compound	space group	case	method	remark	result
KNbO₃ crystallized in a perovskite lattice	-	(111) film at +2% biaxial strain, space group Cm	PBEsol	not checked against measurements	min. optical phonon freq. at Γ (20 atoms/cell, no NAC) 114 cm⁻¹; highest long-wavelength optical phonon frequency (20-atom cell, no longitudinal-transverse splitting) 866 cm⁻¹
reaction Ru(acac)2(CO)₂* → Ru(acac)2(CO)* + CO* on Ru(10-15) precovered with 5.9 Si per nm²	-	1.69 nm² cell, acac: acetylacetonate	r2SCAN+rVV10//rev-vdW-DF2	the same calculation in rev-vdW-DF2 missed its lab check on clean surfaces' barriers	activation energy from the adsorbed reactant 0.00 eV; ETS relative to the gas-phase reactant -2.39 eV
amorphous-phase SrTiO₃	-	reaction Sr-O + HCl → Sr-Cl + H-O of one molecule with one Sr-O bond, at one 2.66 Å bond picked for a low transition state, with the attacked Sr bonded to 7 O, and the leaving O to 1 Ti and 3 Sr at angles of 81°, 107° and 136° to the bond	rev-vdW-DF2 on r2SCAN+rVV10 geometries	the same calculation in r2SCAN+rVV10 missed its lab check on reaction energies; a learned potential made the glass; other bonds change too; the search is unsure in glasses with a metal; the molecule falls apart with no barrier	ΔEr with respect to the isolated gas molecule and the empty glass host (exothermic if < 0) -1.70 eV
gas-phase dissociation Ti(NCO)(NMe2)3 → Ti(NCO)(NMe2)2 + NMe2	-	-	r2SCAN-D4//ωB97X-D3(BJ)	not checked against measurements	bond cleavage energy at 0 K 3.38 eV
reaction NH* → H* + N* on Sc/Si-terminated ScSi(010) (axes c < a < b)	-	-	optB88-vdW//rev-vdW-DF2	not checked against measurements	surface reaction energy ΔE, each adsorbate in its own cell -0.11 eV
titanium aluminide	No. 123	randomly located oxygen interstitial defects (O_i), 5.9 per 100 lattice sites	LDA on PBEsol geometries	-	DOS at EF 0.80 states/(eV atom)
BH2 adsorbed on Ir(111) precovered with 3.1 acac per nm²	-	1.61 nm² cell, acac: acetylacetonate	rev-vdW-DF2	the layer rearranges into a lower form than its reference; an adsorbed state may be short-lived; the layer has a lower arrangement that the search missed; the search may have missed a lower arrangement of the layer	net atoms-in-molecules (AIM) charge of the adsorbate 0.13 e; adsorption-induced work function shift Δφ -0.11 eV; highest harmonic vibrational frequency of the adsorbate 2507 cm⁻¹
OH-terminated anatase TiO₂(001) (4.7 terminal OH nm⁻²)	-	reacted MeCHO (turned into C2H5O2 (with OH from the slab, on Ti)), coverage 0.78 per nm²	r2SCAN on r2SCAN+rVV10 geometries	the real surface's full reconstruction is left out; other products may be lower	E_vac(with adsorbate) − E_vac(without adsorbate) -0.12 eV
Al₇BN₈	No. 8	Pt interstitial (Ptᵢ), an ordered alloy	DD-RSH-CAM	a further charge may be stable; a lower state may be missing; this method missed its lab check	maximum stable charge state 4 e
β-Si3N4(0001) with 6.0 NH2 and 6.0 NH per nm²	-	reaction N-Zr(NH2)2(NMe2)* + NH3 → N-Zr(NH2)3* + HNMe2 (co-reactant's ligand exchange; following N-H* + Zr(NMe2)4 → N-Zr(NMe2)3* + HNMe2 and then N-Zr(NMe2)3* + NH3 → N-Zr(NH2)(NMe2)2* + HNMe2 and then N-Zr(NH2)(NMe2)2* + NH3 → N-Zr(NH2)2(NMe2)* + HNMe2; the grafted Zr is bonded to one N, one NH and one NH2 of the surface), 1.50 nm² cell	RPBE//r2SCAN+rVV10	not checked against measurements; includes a rearrangement of the surface	adsorption energy prior to reaction (negative values indicate binding) -0.41 eV
gallium antimonide	No. 216	knocked-on gallium atom, bonded to 4 Sb, 144-atom cell at 0 K, kicked along [-1 0.15 0.55], 46° from pointing at a bonded neighbour, on a line that passes 1.2 Å from the Sb atom 4.9 Å ahead	r2SCAN molecular dynamics	-	greatest distance of the primary recoil atom from its original site for an initial kinetic energy of 6.91 eV 3.22 Å; greatest distance of the primary recoil atom from its original site for an initial kinetic energy of 8.29 eV 3.46 Å; greatest distance of the primary recoil atom from its original site for an initial kinetic energy of 9.95 eV 3.61 Å; greatest distance of the primary recoil atom from its original site for an initial kinetic energy of 11.9 eV 3.71 Å; greatest distance of the primary recoil atom from its original site for an initial kinetic energy of 14.3 eV 3.77 Å; greatest distance of the primary recoil atom from its original site for an initial kinetic energy of 17.2 eV 3.79 Å
hexagonal wurtzite-phase CdS, space group P6₃mc (No. 186), with In on 6.25% of the Cd sites (1.2×10^21 cm^-3)	-	periodic array of neutral dopants, at the undoped r2SCAN+rVV10 lattice	r2SCAN	not checked against measurements	mean linear strain ε_lin if the fixed-cell constraint were released 0.366 %; eigenstrain along the c axis 0.466 %; fractional change in lattice spacing normal to c if the supercell were relaxed 0.316 %; linear lattice dilation per unit dopant density 2.93 Å3; calculated strain-only band gap change ΔEg on doping -0.030 eV